We ran r²SCAN+U shifted to the HSE06 gap on CoF6Zn2 (space group C2/c) and found that its static index of refraction (electronic only) is 1.54, its clamped-ion dielectric permittivity ε(∞) is 2.38, its real part of the complex refractive index at 589 nm is 1.55, its Δn(λ → ∞) is 0.003, its Δn at 589 nm is 0.003 and its V-number is 66. We ran r²SCAN+rVV10 on SrSe2 (space group C2/c) and found that its linear pressure coefficient of Eg is -17.0 meV/GPa, its calculated derivative of the band gap with respect to ln V is 0.67 eV, its calculated direct band gap deformation potential ∂Eg,dir/∂ln V is 0.78 eV and its bulk modulus (K) is 39.4 GPa. We ran r²SCAN+rVV10 on C7H7N3 (space group Pca21) and found that its mean C Bader volume is 10.1 Å3, its mean H Bader volume is 4.8 Å3 and its mean N Bader volume is 17.5 Å3. When Pt2RuY3 (space group P4/mmm) is calculated with DFT (r2SCAN), the density of states at the Fermi level with spin-orbit coupling is 0.40 per eV per atom and the SOC-corrected cohesive energy is 5.73 eV per atom. We ran DFT (r2SCAN) on Pd2SnTi2 (space group R-3m) and found that its bulk modulus B is 146 GPa. We ran DFT (r2SCAN) on Ag5La (space group P6/mmm) and found that its reflectance (λ = 450 nm) is 51 %, its reflectance (λ = 550 nm) is 63 %, its reflectance (λ = 633 nm) is 70 % and its reflectance (λ = 650 nm) is 71 %. We ran r²SCAN+rVV10 shifted to the HSE06 gap on FSe (space group P1) and found that its static index of refraction (electronic only) is 2.19, its clamped-ion dielectric permittivity ε(∞) is 4.78, its real part of the complex refractive index at 589 nm is 2.38, its Δn(λ → ∞) is 0.475, its Δn at 589 nm is 0.654 and its direct optical absorption onset E_onset at 1 μm⁻¹ is 2.65 eV. We ran DFT (r2SCAN) on Sc6CoRh2 (space group Fmmm) and found that its density of states at the Fermi level is 0.66 per eV per atom. When Y11Ni4Ge6 (space group C2/m) is calculated with DFT (r2SCAN), the PDOS(EF) of yttrium 4d orbitals per eV per atom of Y is 0.58, the PDOS(EF) of nickel 3d orbitals per eV per atom of Ni is 0.66, the PDOS(EF) of germanium 4s orbitals per eV per atom of Ge is 0.009 and the PDOS(EF) of germanium 4p orbitals per eV per atom of Ge is 0.30. When Zr2Fe3Ge (space group P63/mmc) is calculated with DFT (r2SCAN), the principal component of the electric field gradient at the germanium site is -1.75 ×10²¹ V/m², the germanium electric field gradient (EFG) asymmetry parameter is 0.00, the Ge quadrupolar coupling magnitude is 8.31 MHz and the highest Ge NQR frequency is 1.39 MHz. We ran DFT (r2SCAN) on Ca3PtN (space group Pnma) and found that its density of states at the Fermi level with spin-orbit coupling is 0.61 per eV per atom and its SOC-corrected cohesive energy is 4.10 eV per atom. When Ir2NbNi (space group P4/mmm) is calculated with DFT (r2SCAN), the magnetic moment on the niobium atom is -0.08 Bohr magnetons, the magnetic moment on the nickel atom is 0.48 Bohr magnetons and the magnetic moment on the iridium atom is 0.20 Bohr magnetons. When Ba4BiNSb (space group I4mm) is calculated with r²SCAN+rVV10, the mean Ba Bader volume is 29.6 Å3, the mean Bi Bader volume is 60.9 Å3, the mean Sb Bader volume is 59.3 Å3 and the mean N Bader volume is 19.0 Å3. When CrH18I7N6 (space group C2/m) is calculated with r²SCAN+U+rVV10, the unsigned on-site spin magnetic moment (Cr, w/ SOC) is 2.55 Bohr magnetons and the net spin magnetic moment including spin–orbit interaction is 3.00 μB per formula unit. When AgLa2Si (space group Amm2) is calculated with DFT (r2SCAN), the reflectance (λ = 450 nm) is 49 %, the reflectance (λ = 550 nm) is 51 %, the reflectance (λ = 633 nm) is 52 % and the reflectance (λ = 650 nm) is 52 %. When As2CoPdZr4 (space group Pm) is calculated with DFT (r2SCAN), the mean Zr Bader volume is 15.0 Å3, the mean Co Bader volume is 19.1 Å3, the mean Pd Bader volume is 23.0 Å3 and the mean As Bader volume is 22.7 Å3. When Nb6Mn5Fe (space group Immm) is calculated with DFT (r2SCAN), the intraband plasma frequency is 3.38 eV, the vF,rms is 3.85 ×10⁵ m/s, the ρ·λ is 20.1 ×10⁻¹⁶ Ω m², the ħω_p,min is 3.34 eV, the maximum Drude plasma frequency is 3.43 eV and the ρ0λ along the best axis is 17.7 ×10⁻¹⁶ Ω m². We ran r²SCAN+U on CsRbNpO4 (space group I4mm) and found that its mean Bader effective charge QB of Cs is 0.85 e, its mean Bader effective charge QB of Rb is 0.86 e, its mean Bader effective charge QB of Np is 2.81 e and its mean Bader effective charge QB of O is -1.13 e. We ran r²SCAN+U on inverse weberite ZnFeF5·2H2O and found that its occupation n_3d per Zn atom is 10, its Zn 3d-band center vs. VBM (occupied states) is -2.95 eV, its occupation n_3d per Fe atom is 5.5, its Fe 3d-band center vs. VBM (occupied states) is -5.59 eV, its occupation n_2p per O atom is 5.1 and its O 2p-band center vs. VBM (occupied states) is -3.46 eV. When Mg4ReN5 (space group I4) is calculated with r²SCAN shifted to the HSE06 gap, the calculated absorption onset relative to the band gap is 0.15 eV, the direct optical absorption onset E_onset at 10 μm⁻¹ is 2.50 eV, the absorption coefficient at 589 nm from direct transitions is 0.00 per μm and the ideal solar cell efficiency η (thickness L = 0.5 μm, direct absorption) is 14.3 %. We ran r²SCAN+U shifted to the HSE06 gap on Cl6InRbU (space group P-31c) and found that its refractive index perpendicular to the c axis at 589 nm is 1.76 and its refractive index for 589 nm light polarised parallel to the c-axis is 1.70. We ran DFT (r2SCAN) on CoNi2Y2 (space group Immm) and found that its PDOS(EF) of yttrium 4d orbitals per eV per atom of Y is 0.76, its PDOS(EF) of cobalt 3d orbitals per eV per atom of Co is 0.47 and its PDOS(EF) of nickel 3d orbitals per eV per atom of Ni is 0.32. When MgNbFe4 (space group F-43m) is calculated with DFT (r2SCAN), the PDOS(EF) of niobium 4d orbitals per eV per atom of Nb is 0.37 and the PDOS(EF) of iron 3d orbitals per eV per atom of Fe is 0.27. We ran DFT (r2SCAN) on Al4Cu2Pd (space group I4/mmm) and found that its occupation n_4d per Pd atom is 9.4, its centre of gravity of the occupied Pd 4d states with respect to the Fermi energy is -4.84 eV, its occupation n_3d per Cu atom is 9.7, its centre of gravity of the occupied Cu 3d states with respect to the Fermi energy is -4.29 eV, its occupation n_3p per Al atom is 2.4 and its centre of gravity of the occupied Al 3p states with respect to the Fermi energy is -4.13 eV. When CuRh4Sc5 (space group P4/mmm) is calculated with DFT (r2SCAN), the imaginary part of the dielectric constant due to interband transitions at 0.5 eV is 78, the imaginary part of the dielectric constant due to interband transitions at 0.75 eV is 54, the imaginary part of the dielectric constant due to interband transitions at 1 eV is 36, the imaginary part of the dielectric constant due to interband transitions at 1.25 eV is 26, the imaginary part of the dielectric constant due to interband transitions at 1.5 eV is 17 and the imaginary part of the dielectric constant due to interband transitions at 2 eV is 8.0. We ran r²SCAN+rVV10 on CsTaSiS5 (space group P-1) and found that its electron band mass is 0.53 m₀. When Ba2GaMg4Sn3 (space group P-4m2) is calculated with DFT (r2SCAN), the cell volume per atom is 28 A^3/atom. When Ac2I2Si (space group R-3m) is calculated with r²SCAN+rVV10 shifted to the HSE06 gap, the calculated absorption onset relative to the band gap is 0.00 eV, the direct optical absorption onset E_onset at 10 μm⁻¹ is 0.86 eV, the absorption coefficient at 589 nm from direct transitions is 18 per μm and the ideal solar cell efficiency η (thickness L = 0.5 μm, direct absorption) is 26.5 %. We ran DFT (r2SCAN) on Fr3O4Pt2 (space group Cmcm) and found that its calculated lowest direct bandgap is 0.27 eV and its calculated electronic band gap Eg with SOC included is 0.21 eV. When As3Rh4ScSr2 (space group P-4m2) is calculated with DFT (r2SCAN), the cell volume per atom is 19 A^3/atom. We ran DFT (r2SCAN) on Ag4AuCa (space group F-43m) and found that its mean Ca Bader volume is 13.8 Å3, its mean Ag Bader volume is 19.4 Å3 and its mean Au Bader volume is 26.9 Å3. When Cu2GaMg (space group P63/mmc) is calculated with DFT (r2SCAN), the imaginary part of the dielectric constant due to interband transitions at 3 eV is 10 and the imaginary part of the dielectric constant due to interband transitions at 5 eV is 5.1.